## Σ9(221)[1-10] STGB in CsCl-type NiAl with Zn substituted for Ni, solute coverage of 1.35 nm⁻²
RPBE results
remark: not checked against measurements; a lower structure may exist
segregation energy relative to the equivalent site in bulk NiAl (negative if bound), most stable site: -0.72 eV